Computed values

We ran r²SCAN on the (0001) surface of Sc2Co3Ir in R-3m (ending in Sc over Ir) and found that its work function Φ is 3.60 eV.
When AlTi$_7$N$_8$(311) surface in Fm$\bar{3}$m (terminated by half a layer of Ti, with 4 N beneath) is calculated with r²SCAN, the work function Φ is 2.88 eV.
When C15 TiCr$_2$(100) surface (Ti-terminated, with 2 Cr beneath) is calculated with r²SCAN, the work function Φ is 3.70 eV.
When the (012) surface of LaScC in Pmmn (ending in LaSc over C) is calculated with r2SCAN+rVV10, the work function Φ is 3.09 eV.
When Y$_2$Pd$_5$Si$_2$(101) surface in P4/mmm (terminated by half a layer of YPd, with Pd beneath) is calculated with r²SCAN, the work function Φ is 3.80 eV.
When the (001) surface of Tb2CoGa8 in P4/mmm (ending in 2 Ga over Co) is calculated with r²SCAN, the work function Φ is 4.11 eV.
We ran r²SCAN on SrIr$_2$(111) surface in Fd$\bar{3}$m (terminated by half a layer of Ir, with Sr beneath) and found that its work function Φ is 2.41 eV.
When Cu3Au-type MnNi$_3$(110) surface (MnNi-terminated, with 2 Ni beneath) is calculated with r²SCAN, the work function Φ is 4.06 eV.
We ran r2SCAN+rVV10 on the Y4AuTe3(201) surface in Cmmm (terminated by Y over Y2AuTe3) and found that its work function Φ is 3.23 eV.
When the (001) surface of LaNiGe2 in Cmcm (ending in LaNiGe2 over LaNiGe2) is calculated with r²SCAN, the work function Φ is 3.82 eV.
We ran r2SCAN+U on Nb$_9$WO$_{25}$(10$\bar{1}$) surface in C2 (O-terminated, with Nb, O (out of NbO), half a layer of O, Nb (out of NbO), O, O and O beneath) and found that its work function Φ is 3.70 eV.
When Mn$_5$SiB$_2$(001) surface in I4/mcm (terminated by half a layer of Si, with 2 Mn beneath) is calculated with r²SCAN, the work function Φ is 4.60 eV.
We ran r²SCAN on YCo$_2$B$_2$(001) surface in I4/mmm (terminated by half a layer of Y, with B beneath) and found that its work function Φ is 2.17 eV.
We ran r²SCAN on CaAs$_3$(100) surface in P$\bar{1}$ (As-terminated, with Ca beneath) and found that its work function Φ is 4.06 eV.
We ran r²SCAN on CaIr$_2$ZnSi(112) surface in P4/nmm (Si-terminated, with Ir beneath) and found that its work function Φ is 4.29 eV.
When Y$_2$PdCuAl$_4$(102) surface in Amm2 (terminated by half a layer of Y, with Al and PdAl beneath) is calculated with r²SCAN, the work function Φ is 3.89 eV.